Simulation summary

## scheelite-type NaO4I (I41/a), at 12 GPa
GW (G₀W₀@PBE) results
calculated lowest direct bandgap: 3.814 eV